Calculated properties

According to r2SCAN+U, Ba12V4O19 in No. 12 has a ΔEf of -2.86 eV/atom. According to DFT (r2SCAN), Mo2Pd6Pt in No. 12 has a (ρλ)_max (worst transport axis) of 18.6 ×10⁻¹⁶ Ω m². At the DFT (r2SCAN) level, Ca3Pd3Ga8 in No. 71 shows a mean Bader atomic volume of calcium of 13.6 Å^3, a mean Bader atomic volume of palladium of 21.2 Å^3 and a mean Bader atomic volume of gallium of 19.5 Å^3. At the DFT (r2SCAN) level, Ta2CoSi2 in C2/m shows an electronic DOS at the Fermi energy of 0.28 per eV per atom. At the DFT (r2SCAN) level, RbK2SbF6 in No. 146 shows a shortest Sb–F bond length of 2.04 Å, a shortest K–F bond length of 2.55 Å and a shortest Rb–F bond length of 2.80 Å. According to DFT (r2SCAN), TaRh2Ir in No. 123 has an ε′(633 nm) of 24 and an imaginary dielectric function ε2(633 nm) of 30. At the DFT (r2SCAN) level, Ti6CoAl2 in No. 189 shows a (ρλ)_max (worst transport axis) of 24.7 ×10⁻¹⁶ Ω m² and a degree of transport spin polarisation of -6 %. According to DFT (r2SCAN), Ca4InGa2 in No. 166 has an avg. Bader charge (Ca) of 1.28 e, an avg. Bader charge (In) of -1.03 e and an avg. Bader charge (Ga) of -2.04 e. At the DFT (r2SCAN) level, Y2Pd3AuGa4 in P-4m2 shows an ωp of 5.16 eV, an rms electron group velocity at EF of 5.88 ×10⁵ m/s, a figure of merit ρ0λ of 11.4 ×10⁻¹⁶ Ω m², a minimum plasma energy ħω_p of 3.92 eV, a largest principal plasma frequency of 5.68 eV and a resistivity–mean free path product along the best axis of 9.42 ×10⁻¹⁶ Ω m². According to r2SCAN+rVV10, PtTi3S8 in R-3m has a cohesive energy per atom with spin-orbit coupling (SOC) of 4.91 eV/atom. According to DFT (r2SCAN), Rh2PdZn3 in No. 65 has a B0 of 184 GPa. According to r2SCAN+U, InMo4O6 in No. 127 has a mean Bader atomic volume of indium of 21.5 Å^3, a mean Bader atomic volume of molybdenum of 12.7 Å^3 and a mean Bader atomic volume of oxygen of 12.1 Å^3. According to DFT (r2SCAN), Li3La3InSi2 in No. 189 has a (ρλ)_max (worst transport axis) of 82.6 ×10⁻¹⁶ Ω m². According to DFT (r2SCAN), Cu4Zn5Si in C2/m has a Cu 3d PDOS per atom integrated over occupied states of 9.8, a barycentre of the filled part of the Cu 3d band referenced to the Fermi energy of -3.76 eV, a Zn 3d PDOS per atom integrated over occupied states of 10, a barycentre of the filled part of the Zn 3d band referenced to the Fermi energy of -7.69 eV, a Si 3p PDOS per atom integrated over occupied states of 3.7 and a barycentre of the filled part of the Si 3p band referenced to the Fermi energy of -4.14 eV. According to DFT (r2SCAN), ScIrPdGa in No. 119 has a mean Bader atomic volume of scandium of 9.4 Å^3, a mean Bader atomic volume of iridium of 21.7 Å^3, a mean Bader atomic volume of palladium of 17.6 Å^3 and a mean Bader atomic volume of gallium of 12.9 Å^3. At the hybrid DFT (HSE06) level, KHBr in C2/m shows a calculated min. direct gap of 6.20 eV and a calculated fundamental gap including spin–orbit effects of 6.12 eV.